formula	system	theory	strain perpendicular to the (001) plane [%]
rutile SnO2	ε_biax = -1.5% in the (001) plane	PBEsol	1.134